First-principles data

Au5Sn in C2 by r2SCAN -> formation energy from the elements -0.01 eV/atom; vs experiment: Au5Sn (ζ′, hcp, R32): formation enthalpy -34.8 kJ/mol
trigonal HgMn2Mg3S6 in P3m1, No. 156 by r2SCAN (remark: not the ground state) -> mean atomic volume 23.1 Å³ per atom
Ti2W3 in R-3m, +3% biaxial strain in the (0001) plane, other dimensions held by HSE06 -> lowest optical phonon frequency at Γ (imaginary shown as negative) 135.6 cm^-1
tetragonal ordered Mg0.25Zn0.75Te in P-4m2, No. 115 by HSE06 -> mean atomic volume 30.2 Å³ per atom
tetragonal Ni2CoCr in P4/mmm, No. 123, on the lattice of CrCoPt2 by HISS (remark: doubtful: it relaxed to a cell whose proportions differ from the given one's by over 8%) -> magnetic moment per atom 2.16 μB/atom
orthorhombic RbO2Cl in Cmcm, No. 63, +0.5% biaxial strain in the (001) plane by PBEsol -> static dielectric constant 6.7
Sr2Ca2Mg2SbAsP2 in Cm by HSE06 -> mean atomic volume 26.8 Å³ per atom
monoclinic ScYNaKS4 in P2/m, No. 10 by SOGGA (remark: doubtful) -> conduction-band effective mass 0.67 m₀
tetragonal ordered In0.8Al0.2P in I-4m2, No. 119 by HSE06 -> mean atomic volume 24.5 Å³ per atom
Mg2STe in P3m1, at 2 GPa by PBE0 -> calculated E_gap 3.11 eV
tetragonal AuScF4 in P4/mmm, No. 123 by WC (remark: doubtful) -> hole conductivity effective mass (directional harmonic mean) 3.835 m₀
tetragonal SnInTlZnP4 in I-4, No. 82 by MACE-MPA-0 (machine-learned potential) -> mean atomic volume 25.2 Å³ per atom
MgZnPt2O6 in R3 by PBEsol -> lowest optical phonon frequency at Γ (imaginary shown as negative) 139.2 cm^-1
HgBe4S5 in I-4m2, -2% uniaxial strain along [110] by PBEsol -> mean atomic volume 15.9 Å³ per atom
orthorhombic TaZrHf2Si2 in Fmm2, No. 42 by HSE06 -> density of electronic states g(E) within roughly 0.2 eV on either side of the Fermi level 0.341 states/eV per atom
chalcopyrite InLiS2 by HSE06 -> calculated E_gap 3.31 eV; vs experiment: InLiS2 (orthorhombic, Pna21): band gap 3.57 eV
trigonal Pb2BeSSe2 in P-3m1, No. 164 by r2SCAN -> ρ 7.300 g cm⁻³, mean nearest-neighbor separation 2.770 Å, lattice parameter a 3.963 Å, unit cell dimension c 10.26 Å, average distance from the Be site to its 6 nearest neighbors 2.613 Å
hexagonal CaMg2BN3 in P63/mmc, No. 194, -1.5% biaxial strain in the (0001) plane, other dimensions held by vdW-DF-cx -> density of electronic states g(E) within roughly 0.4 eV on either side of the Fermi level 0.182 states/eV per atom
rhombohedral AlGa3P2Sb2 in R3m, No. 160 by PBE0 -> mean atomic volume 24.5 Å³ per atom
rhombohedral Zn4BeS4Te in R3m, No. 160, -1.2% uniaxial strain along [11-20] by HSE06 -> mean atomic volume 20.4 Å³ per atom
tetragonal RhZr2Mg in P4mm, No. 99, at 3 GPa by MACE-MPA-0 (machine-learned potential) -> mean atomic volume 19.0 Å³ per atom
tetragonal AuOs2Sc3 in P4/mmm, No. 123 by SCAN+rVV10 -> density of electronic states g(E) within roughly 0.4 eV on either side of the Fermi level 0.423 states/eV per atom
tetragonal KCsH2I4 in I422, No. 97, at 2 GPa by LDA -> calculated Eg^dir 3.673 eV
cubic AlCu4Ti in F-43m, No. 216 by PBEsol -> mean atomic volume 12.8 Å³ per atom